## rhombohedral Hf3 N2 in R3m, no. 160, +1.5% isotropic strain within the (0001) plane
r2SCAN results
calculated energy band gap: 0.00 eV